Simulation summary

With PBE0-D3(BJ)//ωB97X-D3(BJ), we obtain for the gas-phase oxidative addition Rh(C2H4)(acac) + N2H4 → Rh(C2H4)(acac)(NH2)2 (acac: acetylacetonate) (remark: the same calculation in ωB97M-V missed its lab check on activation energies; spin-contaminated) a H(TS) − H(separated reactants) at 298 K on the singlet (S = 0) surface of 39.0 kJ mol⁻¹.
Calculations on MgZnO2, Pmc2₁ phase, with 3.12% of O replaced by F (1.3 × 10^21 cm^-3) (ordered alloy, periodic array of neutral dopants, site beside 2 Mg and 2 Zn, at the undoped r2SCAN lattice, site symmetry m, no spin-orbit coupling) with HSE06 on r2SCAN geometries (remark: this method missed its lab check; another form is close in energy, and other methods may prefer it) yield a Burstein–Moss shift of the undoped host at the same electron concentration in the rigid-band approximation of 1.117 eV, an electron optical mass (pristine host, rigid-band model, same carrier concentration) of 0.488 m₀ and an unscreened plasmon energy of the undoped host at matched electron density in the rigid-band approximation (RBA) of 1.93 eV.
With r²SCAN, we obtain for Ar bound to the Zr vacancy in zirconium disilicide (ZrSi2) [No. 63] (10-fold Si-coordinated Ar, E_f(V_Zr) included, relative to Ar(g) and removed Zr in its elemental phase) (remark: not checked against measurements) a solution energy without ZPE correction of 8.47 eV and a dissolution energy including zero-point vibrational energy of 8.52 eV.
With HSE, we obtain for Be on Ga's site next to Ca on Ga's site in β-Ga2O3 [C2/m] (in its lowest form at each charge) (remark: the pair may not be bound; not checked against measurements) a defect relaxation volume in charge state -2 at E_F = E_VBM of 6.0 Å3, a relaxation volume at charge -2, Fermi level at the bottom of the conduction band of -8.8 Å3, a strain derivative of the defect formation energy, dE_f/dε, for biaxial tension in the (001) plane, q = -2, E_F at the VBM of -122 meV/% and a strain coefficient of the formation energy for uniaxial stress along [100], tension positive, charge state q = -2, E_F = VBM of -40 meV/%.
Calculations on the recoil ejection of HfF2 from the surface of rearranged form of bare monoclinic HfO2(001), then modified (O replaced by 2 F: 2.8 per nm²) (kick along the outward normal to the group HfF2 as a whole with ligands that it shared with its neighbours, which has 4 Hf-O and 2 F-Hf bonds to the surface and whose Hf lies 1.21 Å below the highest atom, 1.06 nm² cell at 0 K) with HSE06 on r2SCAN geometries (remark: not checked against measurements) yield an unrelaxed binding energy of HfF2 (cost of removal as a neutral unit, all atoms fixed) of 17.47 eV.
With r2SCAN+rVV10, we obtain for polar Pca2₁ ZrO2 with cation-site fractions of 9.38% Sc and 9.38% V (zero external stress, single Zr26Sc3V3O64 SQS cell, concerted ferroelectric switching by O migration across the cation layers via Pbcm) a saddle-point volume per cation site of 32.43 Å3 and a calculated band gap (at the transition state) of 2.1 eV.
Calculations on two-step (AB) thermal ALD of Mo on single-crystal Mo(110), A = Mo(C6H6)(CO)3, B = HCOOH (doses: 10 Pa for 2 s then 100 Pa for 10 s, with 5 s purges) with a mean-field microkinetic model on RPBE//rev-vdW-DF2 (worse than guessing on published processes) (remark: this model missed its lab check; the model has no sink for the precursor's carbon, so any that stays limits growth; saturation is unsure, as dense layers rebuild the surface; unlimited, CVD-like growth from an endless supply of gas, with solid C favoured; the precursor alone deposits more if its residues can form a compound) yield a net Mo gain per ALD cycle at a substrate temperature of 300 °C of 39 atoms/nm².
Calculations on the reaction Ru(cyclo[CCHCHCHCHCH])(chd)* → Ru(chd)* + cyclo[CCHCHCHCHCH]* on Al/Ru-terminated RuAl(110) (chd: 1,3-cyclohexadiene) with harmonic transition-state theory on rev-vdW-DF2 (remark: this method missed its lab check on barriers) yield a log10 of the reverse reaction rate per site in s⁻¹ at unit coverages and 300 °C of 4.5.
Calculations on an O atom (bonded to 1 In and 3 Zn at 1.96 to 2.12 Å) in amorphous InZnO_x (In/Zn = 1/5) (melt-quench model no. 6, without defects) with HSE06 on r2SCAN geometries (remark: such values missed their lab check; a learned potential made the glass; the sign means little, as η is near 1) yield a ¹⁷O quadrupolar coupling constant C_Q of 1.05 MHz.
With r2SCAN with a full core hole, we obtain for an O atom (neighbours Ga at 1.89 Å (which has 3 O), Zn at 1.93 Å (4 O), In at 2.11 Å (5 O); 3.18 Å from the defect) at an O vacancy (charge 0; the missing O was bonded to 2 In, 1 Ga and 1 Zn; nearest metals Zn at 1.7 Å, Ga at 1.7 Å, In at 2.6 Å, In at 3.0 Å and In at 3.7 Å) in amorphous InGaZnO_x (In/Ga/Zn molar ratio 3/2/1) (remark: such values missed their lab check; a learned potential made the glass) an oxygen K-edge absorption threshold shift ΔE relative to the same atom in the absence of the defect of -0.45 eV and a ΔE_centroid (O K-edge XAS, relative to the same atom without the defect) of 0.09 eV.
With r²SCAN, we obtain for an In atom (bonded to 5 O; 3.38 Å from the defect) at interstitial H (charge -1; as H on metal; nearest metals In at 1.8 Å, In at 1.9 Å, Zn at 2.7 Å, Zn at 3.4 Å and In at 3.4 Å) in amorphous InGaZnO_x (In/Ga/Zn molar ratio 5/1/3) (remark: such values missed their lab check, which had only other elements; a learned potential made the glass; usually not the lowest form at this charge; includes a lasting rearrangement of the glass) an indium-115 quadrupolar coupling C_Q of 178 MHz and a η_Q of 0.84.
Calculations on a Pt atom (in C8H12Pt; bonded to 3 C, and to N of the surface) of reacted Pt(MeCp)Me3 (split into C9H15Pt (on N and Si) and H (on N)) on bare β-Si3N4(0001) (coverage 0.67 per nm²) with PBEsol ΔSCF on r2SCAN+rVV10 geometries (remark: its lab check passed, but had no case like this; the surface is metastable, as it has a lower form; its calibration, in a metal, may not carry over; other products may be lower; less sure for a transition metal in a compound) yield a Pt 4f7/2 core ionization energy (relative to the vacuum level of the surface with no adsorbate, calibrated using one experimental peak) of 78.62 eV.
Calculations on BP [F-43m] (in tension along [110], other stresses relaxed) with r²SCAN yield a transverse strain perpendicular to the loading direction and to [001] at 15% tensile strain of -0.1 %, a transverse strain perpendicular to the loading direction and to [001] at 17.5% tensile strain of -0.2 % and a transverse strain perpendicular to the loading direction and to [001] at 20% tensile strain of -0.1 %.
Calculations on gaseous YH(OiPr)2⁺ (doublet, rearranged, cation of: hydridodiisopropoxoyttrium) with ωB97X-D3(BJ) yield an Y Hirshfeld charge of 0.78 e and an unpaired spin population on yttrium from Hirshfeld analysis of 0.95.
With r²SCAN, we obtain for an O atom (bonded to 2 In, 1 Ga and 1 Zn; 3.78 Å from the defect) at an O vacancy holding one H (charge +1; as H on metal; the missing O was bonded to 2 Ga; nearest metals Ga at 1.8 Å, Ga at 2.4 Å, Zn at 2.7 Å, Ga at 2.9 Å and Zn at 3.0 Å) in amorphous InGaZnO_x (In/Ga/Zn molar ratio 1/4/1) (remark: such values missed their lab check; a learned potential made the glass) a ¹⁷O quadrupolar coupling constant C_Q of -2.46 MHz and a η_Q of 0.59.
Calculations on the reaction Si-H* + Al(OiPr)3 → Si-Al(OiPr)2* + iPrOH (ligand exchange on a hydrogen-ended surface) on Si(100)-(2×1), with one H on each dimer atom (1.18 nm² cell) with r2SCAN+rVV10 yield a shift in the cell's dipole toward the vacuum after the step and purge of any gaseous product, referenced to the pre-step surface of 0.14 e Å.